{"compound": "K3AsP2", "space_group": "C2/c, no. 15", "system": "uniaxially strained by +0.8% along [100]", "method": "PET-MAD-S 1.6 (machine-learned potential)", "mean atomic volume [Å³/atom]": 33.2}
{"compound": "Au3CuInBi", "space_group": "P3m1, no. 156", "system": "in the unit cell of Ni3CuInBi", "method": "HSE06", "calculated bandgap [eV]": 0.00}
{"compound": "Ru3Co4Ni", "space_group": "Pm, no. 6", "method": "r²SCAN", "density of states N(E) averaged over approximately EF ± 0.2 eV [states/eV per atom]": 1.145, "spin polarization ratio near the Fermi energy [%]": -25.74, "maximum site-projected spin moment [μ_B]": 1.854}
{"compound": "TaCo4Al5", "space_group": "P4/mmm", "system": "+1% biaxial strain in the (001) plane", "method": "r²SCAN", "mean atomic volume [Å³/atom]": 12.4}
{"compound": "Ge2Ga2S5", "space_group": "P-3m1, no. 164", "system": "(0001) in-plane biaxial strain of -3.6%", "method": "LDA", "calculated bandgap [eV]": 0.00}
{"compound": "CH8N4O4Te", "space_group": "P-1, no. 2", "system": "(100) in-plane biaxial strain of -1%", "method": "SevenNet-0+D3(BJ) (machine-learned potential)", "strain-induced change in total energy [meV per atom]": 0.134, "average in-plane normal stress (+ tensile, − compressive) [GPa]": -0.218}
{"compound": "ScTlTe3", "space_group": "Cmc21, no. 36", "method": "r2SCAN+rVV10", "density of states N(E) averaged over approximately EF ± 0.2 eV [states/eV per atom]": 0.068}
{"compound": "C6H18Cl4P2Si", "space_group": "P21/c, no. 14", "method": "r2SCAN+rVV10", "remark": "doubtful", "effective mass of electrons [m_0]": 2.37}